Calculated properties

r2SCAN with HSE06 band edges gives a titanium dopant on a niobium site in tetragonal dysprosium orthoniobate (DyNbO₄) (I4₁/a) (remark: further charges may be stable; 4f levels left out) a transition level (+/−) above E_v of 1.04 eV and a transition level (+/−) below E_c of 4.41 eV.

DD-RSH-CAM gives a vacant phosphorus site in hexagonal CaIn₂P₂ (P6₃/mmc) a donor level (+/0) above E_v of 0.27 eV, a donor level (+/0) below E_c of 0.90 eV, an acceptor level (0/−) above E_v of 0.44 eV, an acceptor level (0/−) below E_c of 0.74 eV, a double acceptor level (−/2−) above E_v of 0.98 eV and a double acceptor level (−/2−) below E_c of 0.20 eV.

HSE predicts that a vacant tellurium site in monoclinic OSb₂Te₂ (C2/m) (Wyckoff position 4i (0.35, 0, 0.41)) (remark: further charges may be stable) has a double donor level (2+/+) above E_v of 0.18 eV and a double donor level (2+/+) below E_c of 0.23 eV.

PBE0 predicts that the hafnium-calcium pair (Hf_Al–Ca_La) in rhombohedral lanthanum aluminium oxide has a donor level (+/0) above E_v of 0.55 eV.

DD-RSH-CAM gives a titanium dopant on a magnesium site in cubic MgSe₈Zn₇ (F-43m) (remark: further charges may be stable; this method failed its lab check on such levels) a double donor level (2+/+) above E_v of 0.38 eV, a double donor level (2+/+) below E_c of 2.78 eV, a donor level (+/0) above E_v of 1.72 eV and a donor level (+/0) below E_c of 1.45 eV.

HSE predicts that Cl on N's site in amorphous Si4O5N2 (mean over sites) (remark: this method failed its lab check in oxides; a learned potential made the glass; HSE06 spreads holes too much in silica; the carrier often lies away from the defect) has a double donor level (2+/+) above E_v of 1.85 eV, a double donor level (2+/+) below E_c of 3.60 eV, a donor level (+/0) above E_v of 1.15 eV, a donor level (+/0) below E_c of 4.30 eV, a transition level (2+/0) above E_v of 1.50 eV and a transition level (2+/0) below E_c of 3.95 eV.

r2SCAN with HSE06 band edges predicts that a tungsten dopant on an antimony site in monoclinic O₆SbScSr₂ (P2₁/c) (remark: further charges may be stable) has a donor level (+/0) above E_v of 4.13 eV and a donor level (+/0) below E_c of 1.58 eV.

r2SCAN with HSE06 band edges predicts that Nb on Hf's site in pyrochlore La2Hf2O7 (Fd-3m) has a donor level (+/0) above E_v of 4.33 eV, a donor level (+/0) below E_c of 1.65 eV, an acceptor level (0/−) above E_v of 4.79 eV, an acceptor level (0/−) below E_c of 1.19 eV, a double acceptor level (−/2−) above E_v of 4.87 eV and a double acceptor level (−/2−) below E_c of 1.11 eV.

HSE gives a silver dopant on a tantalum site in melt-quenched amorphous Ta₂O₅ (arithmetic mean over sites) (remark: this method failed its lab check; a learned potential made the glass) a double acceptor level (−/2−) above E_v of 2.18 eV, a double acceptor level (−/2−) below E_c of 2.70 eV, a triple acceptor level (2−/3−) above E_v of 2.10 eV, a triple acceptor level (2−/3−) below E_c of 2.78 eV, a transition level (3−/4−) above E_v of 2.48 eV and a transition level (3−/4−) below E_c of 2.41 eV.

DD-RSH-CAM predicts that a vacant antimony site in trigonal BaMg₂Sb₂ (P-3m1) (remark: further charges may be stable) has a double donor level (2+/+) above E_v of 0.26 eV and a double donor level (2+/+) below E_c of 1.20 eV.

r2SCAN with HSE06 band edges predicts that a gadolinium dopant on a thorium site in orthorhombic dithorium oxide phosphate (Th₂O(PO₄)₂) (Cmce) (remark: 4f levels left out) has an acceptor level (0/−) above E_v of 1.42 eV and an acceptor level (0/−) below E_c of 5.53 eV.

r2SCAN with HSE06 band edges predicts that a cerium dopant on an indium site in CuAu-ordered GaInP₂ (remark: further charges may be stable) has a donor level (+/0) above E_v of 0.27 eV and a donor level (+/0) below E_c of 1.48 eV.

r2SCAN with HSE06 band edges predicts that an oxygen interstitial in monoclinic strontium gallate (SrGa₂O₄) (P2₁/c) (remark: further charges may be stable) has a transition level (0/2−) above E_v of 3.09 eV and a transition level (0/2−) below E_c of 1.84 eV.

r2SCAN with HSE06 band edges predicts that a gadolinium dopant on a copper site in CuAu-ordered copper aluminium disulphide (remark: 4f levels left out) has an acceptor level (0/−) above E_v of 2.59 eV, an acceptor level (0/−) below E_c of 0.17 eV, a double acceptor level (−/2−) above E_v of 2.64 eV and a double acceptor level (−/2−) below E_c of 0.11 eV.

HSE gives a vacant selenium site in monoclinic InSe₃Si (C2/m) (Wyckoff position 4i (0.31, 0, 0.39)) (remark: further charges may be stable; From another starting structure this defect rearranged the whole cell, so a lower form exists, its energies are upper limits, and its levels may be wrong) a double donor level (2+/+) above E_v of 0.08 eV, a double donor level (2+/+) below E_c of 1.17 eV, a donor level (+/0) above E_v of 0.23 eV and a donor level (+/0) below E_c of 1.02 eV.

HSE gives interstitial H in Cu2TiSe3 (C2/m) a donor level (+/0) above E_v of 0.55 eV, a donor level (+/0) below E_c of 0.29 eV, an acceptor level (0/−) above E_v of 0.84 eV and an acceptor level (0/−) below E_c of 0.00 eV.

HSE predicts that an oxygen interstitial in cristobalite-type boron arsenate has a double acceptor level (−/2−) above E_v of 4.94 eV and a double acceptor level (−/2−) below E_c of 1.92 eV.

HSE predicts that a copper interstitial in enargite (AsCu₃S₄) has a transition level (+/−) above E_v of 0.77 eV and a transition level (+/−) below E_c of 0.17 eV.

DD-RSH-CAM predicts that antisite phosphorus on the indium sublattice in tetragonal AsIn₂P (I-42d) has a double donor level (2+/+) above E_v of 0.76 eV, a double donor level (2+/+) below E_c of 0.21 eV, a donor level (+/0) above E_v of 0.91 eV and a donor level (+/0) below E_c of 0.05 eV.

r2SCAN with HSE06 band edges gives a nitrogen interstitial in orthorhombic Al₃GaN₄ (Pmn2₁) (remark: further charges may be stable) a triple donor level (3+/2+) above E_v of 0.02 eV, a triple donor level (3+/2+) below E_c of 4.94 eV and a double donor level (2+/+) above E_v of 0.54 eV.

HSE predicts that a carbon dopant on an antimony site in half-Heusler NbRuSb (F-43m) has a donor level (+/0) above E_v of 0.31 eV, a donor level (+/0) below E_c of 0.71 eV, an acceptor level (0/−) above E_v of 0.41 eV and an acceptor level (0/−) below E_c of 0.61 eV.

r2SCAN with HSE06 band edges gives a boron interstitial in orthorhombic B₄CaS₇ (Pmn2₁) (remark: further charges may be stable) a triple donor level (3+/2+) above E_v of 0.77 eV, a triple donor level (3+/2+) below E_c of 3.00 eV, a double donor level (2+/+) above E_v of 1.82 eV, a double donor level (2+/+) below E_c of 1.95 eV, a transition level (+/−) above E_v of 2.13 eV and a transition level (+/−) below E_c of 1.64 eV.

r2SCAN with HSE06 band edges gives interstitial copper in rutile magnesium difluoride (P4₂/mnm) (remark: further charges may be stable) a triple donor level (3+/2+) above E_v of 0.35 eV, a transition level (+/−) above E_v of 7.76 eV and a transition level (+/−) below E_c of 1.71 eV.

HSE predicts that O on As's site in chalcopyrite ZnGeAs2 (I-42d) has a donor level (+/0) above E_v of 0.08 eV, a donor level (+/0) below E_c of 0.96 eV, an acceptor level (0/−) above E_v of 0.48 eV and an acceptor level (0/−) below E_c of 0.56 eV.

HSE gives a chromium dopant on a gallium site in tetragonal Ga₄GeSb₂Te (I-42m) an acceptor level (0/−) above E_v of 0.39 eV and an acceptor level (0/−) below E_c of 0.52 eV.

HSE predicts that a lithium dopant on a cadmium site in rock-salt cadmium monosulfide (Fm-3m) has a transition level (+/−) above E_v of 0.34 eV and a transition level (+/−) below E_c of 0.90 eV.

HSE gives a vacant arsenic site in luzonite-type As₄Ga₃In a donor level (+/0) above E_v of 0.73 eV, a donor level (+/0) below E_c of 0.26 eV, an acceptor level (0/−) above E_v of 0.79 eV and an acceptor level (0/−) below E_c of 0.21 eV.

r2SCAN with HSE06 band edges gives a vanadium dopant on a hafnium site in tetragonal GeHf₃O₈ (I-42m) (4d site at (0, 0.5, 0.25)) a donor level (+/0) above E_v of 2.60 eV, a donor level (+/0) below E_c of 3.79 eV, an acceptor level (0/−) above E_v of 3.19 eV, an acceptor level (0/−) below E_c of 3.19 eV, a double acceptor level (−/2−) above E_v of 5.03 eV and a double acceptor level (−/2−) below E_c of 1.35 eV.

HSE gives antisite arsenic on the boron sublattice in cubic boron monoarsenide (F-43m) (remark: further charges may be stable) a double donor level (2+/+) above E_v of 0.79 eV, a double donor level (2+/+) below E_c of 1.04 eV, a donor level (+/0) above E_v of 1.29 eV and a donor level (+/0) below E_c of 0.54 eV.

r2SCAN with HSE06 band edges gives a niobium dopant on a titanium site in orthorhombic BT4 (BaTi₄O₉) (Pmmn) (crystallographic site 4e, x/a = 0.25, y/b = 0.54, z/c = 0.69) a transition level (+/−) above E_v of 4.03 eV and a transition level (+/−) below E_c of 0.41 eV.

r2SCAN with HSE06 band edges predicts that a chromium dopant on a niobium site in double perovskite InNbO₆Sr₂ (P2₁/c) (remark: further charges may be stable) has an acceptor level (0/−) above E_v of 2.10 eV, an acceptor level (0/−) below E_c of 3.18 eV, a double acceptor level (−/2−) above E_v of 2.92 eV and a double acceptor level (−/2−) below E_c of 2.35 eV.

HSE gives a cobalt dopant on a lead site in rock-salt lead monotelluride (remark: further charges may be stable) an acceptor level (0/−) above E_v of 0.91 eV and an acceptor level (0/−) below E_c of 0.24 eV.